First-principles data

| Compound | Symmetry | Case | Theory | Remark | Result |
|---|---|---|---|---|---|
| V₃Cr₃Ge₂ | No. 155 | -1.6% biaxial strain parallel to (0001) | PBEsol | - | calculated bandgap 0.00 eV |
| TiZr2SSe5 | P3m1 | on the lattice of TiPt2SSe5 | r²SCAN+rVV10 | - | near-Fermi-level density of states (DOS, window half-width ≈ 0.2 eV) 0.147 states/eV per atom |
| Cr₂HfZr₂S₈ | No. 12 | - | HSE03 | - | maximum atom-resolved spin moment 3.098 μB |
| CsPbBr3 | P4/mbm | -2% uniaxial strain along [001] | r²SCAN+D3(BJ) | doubtful: the result may have an error that comes from the set-up or the analysis | electron band mass 0.27 m0 |
| VMo2TaSe8 | P3m1 | -1.5% uniaxial strain along [11-20] | rev-vdW-DF2 | - | magnetization M 0.07 μB/atom |
| Mg2CrN3 | C2/c | - | HSE06 | - | cell volume per atom 10.9 Å³/atom |
| CrNi6Al | P4/mmm | - | AM05 | - | near-Fermi-level density of states (DOS, window half-width ≈ 0.2 eV) 0.852 states/eV per atom; spin polarization P close to the Fermi level 59.48 %; maximum atom-resolved spin moment 1.249 μB |
| NbCo₂Pt | No. 123 | - | r2SCAN | - | cell volume per atom 13.2 Å³/atom |
| C₃H₅N₉ | No. 2 | +3% biaxial strain parallel to (001) | HSEsol | - | electron band mass 2.10 m0 |
| AsSe | No. 14 | - | ωB97X | - | calculated smallest direct gap 6.639 eV |
| Hf₂Ni₂Au | No. 127 | - | r2SCAN | - | cell volume per atom 15.8 Å³/atom |
| WCl₃Br | No. 12 | at a pressure of 0.5 GPa | rev-vdW-DF2 | - | cell volume per atom 23.6 Å³/atom |